First-principles data

The (001) surface plane of rock-salt AlN (4.0 Å film) was studied in DFT-LDA (remark: doubtful: it includes the strain energy of another functional's geometry), where its specific surface energy equals 1.73 J/m^2. Within DFT (PBE), the (010) surface plane of ordered CdS0.6Se0.4 (Cm) (8.5 Å film) is found to have a CBM depth below vacuum of 4.36 eV. A 2D sheet of BiSbSTe2 (R3m) (2 layers) was studied in PET-OMAD-S+D3(BJ) (machine-learned potential), where its cleavage energy Ecl equals 0.69 J/m^2. CsCl-type FeCo was studied in DFT (PBE), where its net spin moment equals 2.27 Bohr magnetons per atom. When FeCo (Pm-3m) is measured, the saturation moment per atom is 2.42 μB (ordered alloy). The (10-10) surface plane of InScF6 (R-3) (8.1 Å film) was studied in DFT (PBEsol), where its mean NN distance equals 1.950 Å and its minimum distance between any two atoms equals 1.807 Å. Within PBE+D3(BJ), a 2D sheet of TiAsCl (P3m1) (2 layers) is found to have a mean NN distance of 2.506 Å, an out-of-plane distance between the outermost atoms of 9.030 Å and an average spacing between neighboring layers of 5.960 Å. Within PET-OMAD-S (machine-learned potential), D022 Al3Nb (I4/mmm) is found to have a V/N of 15.7 Å³ per atom. Within SevenNet-l3i5 (machine-learned potential), ordered SnS1.25Te0.25Se0.5 (Cm) is found to have a Hill shear modulus of 14.76 GPa, a Young's modulus E in the Hill approximation of 38.11 GPa, a highest Γ-point phonon frequency of the simulation cell of 280.1 cm^-1 and an energy relative to the composition-weighted average of Sn4S5Se3 and Sn4S5Te3 in their Cm forms of -1.512 meV per atom. Within DFT (PBEsol), the (010) surface plane of AlIn2PSb2 (Imm2) (11.0 Å film) is found to have a mean NN distance of 2.611 Å, a height difference between the highest and lowest nuclei in the film of 9.603 Å and a minimum distance between any two atoms of 2.440 Å. Within DFT (PBEsol), the (10-10) surface plane of Sn2AuLi (P-3m1) (11.3 Å film) is found to have a DOS near EF (about ±0.2 eV) of 0.397 states/eV per atom. Within DFT (PBEsol), ordered Ga0.5Al0.5As0.5Sb0.5 (R3m) is found to have a mh* (harmonic average over directions) of 0.109 m0, a Hill shear modulus of 34.84 GPa, a Young's modulus E in the Hill approximation of 87.80 GPa, a C11 of 114.5 GPa and a C12 of 37.84 GPa. Within HSE06@PBE, Ge_{Si}[0] (site 4 of 7) in ordered Ge0.3Si0.7 (Cm) (30-atom cell) is found to have a calculated largest energy gap near the Fermi level of 1.185 eV and a calculated HOMO-LUMO gap of 1.185 eV. Measurements on Ge0.3Si0.7 (alloy, amorphous) find an optical gap of 1.5 eV (film, hydrogenated amorphous alloy). Within DFT (PBE), the (11-20) surface plane of Cu3Ni (R-3m) (3.7 Å film) (remark: doubtful: it includes the strain energy of another functional's geometry) is found to have a specific surface energy of 2.12 J/m^2. N_{O} in Zr3O (R-3c) (1 in 8) was studied in DFT (PBE), where its substitution energy equals 1.73 eV. ordered Zr0.5Ti0.5Si (Pmn2_1) was studied in DFT (PBE), where its DOS near EF (about ±0.2 eV) equals 0.289 states/eV per atom. V_{Al}[0] (site 2 of 3) in Al6WNb (Cmmm) (32-atom cell, from the pure elements) was studied in r2SCAN meta-GGA, where its formation energy E_f equals 1.00 eV.